Simulation summary

formula, symmetry, system, method, result
In3CuPd12, P4/mmm, "Hg on the In site (Hg(In)) (site 1 of 2), 1 of 6 replaced", r2SCAN-L, average DOS within approximately ±0.4 eV of the Fermi level 0.816 states/eV per atom
PdFe7B4, Imma, middle impurity pair, hybrid DFT (HSE06), average DOS within approximately ±0.4 eV of the Fermi level 0.308 states/eV per atom; near-EF spin polarization -21.07 %; net magnetic moment of the simulation cell (spin only) 37.23 μB; maximum site-projected spin moment 2.999 μB
Hf2GeAs3, P-4m2, "neutral Ge vacancy, 24-atom cell", OFR2, average DOS within approximately ±0.4 eV of the Fermi level 0.314 states/eV per atom
Al8PdTi2, P4/mmm, "neutral Ti on the Pd site (Ti(Pd)), supercell size: 44 atoms", rev-vdW-DF2, average DOS within approximately ±0.4 eV of the Fermi level 0.514 states/eV per atom
ZrIrGa5, P4/mmm, -, DFT-LDA, average DOS within approximately ±0.4 eV of the Fermi level 0.368 states/eV per atom
antiperovskite InNi3N, -, "Cd on the In site (Cd(In)), 1 of 8 replaced", optB88-vdW, average DOS within approximately ±0.4 eV of the Fermi level 0.503 states/eV per atom
In2Pt, Fm-3m, -, hybrid DFT (HSE06), average DOS within approximately ±0.4 eV of the Fermi level 0.367 states/eV per atom
NiCu2Si, I-4m2, "neutral Ni vacancy, 32-atom cell", DFT (PBEsol), average DOS within approximately ±0.4 eV of the Fermi level 0.408 states/eV per atom
Nb4Ta2As3P3, Cm, "neutral Ta vacancy (V(Ta)) (next to 2 As and 4 P), supercell size: 36 atoms", DFT (r2SCAN), average DOS within approximately ±0.4 eV of the Fermi level 0.370 states/eV per atom
Sc2Ir5B2Si, P4/mbm, "neutral Sc vacancy, 40-atom cell", DFT (PBEsol), average DOS within approximately ±0.4 eV of the Fermi level 0.298 states/eV per atom
AgCa2, I4/mmm, -, DFT (r2SCAN), average DOS within approximately ±0.4 eV of the Fermi level 0.796 states/eV per atom
CuPdHf, P4/nmm, "neutral interstitial H atom (H(i)), supercell size: 24 atoms", DFT (r2SCAN), average DOS within approximately ±0.4 eV of the Fermi level 0.278 states/eV per atom